DFT results

Q: What does PBE give for ordered Mg0.25Zn0.75SiO3 (C2) (remark: doubtful: it includes the strain energy of another functional's geometry)?
A: The energy of mixing from MgSiO3 and ZnSiO3 in the C2/c structure is 8.758 meV/atom.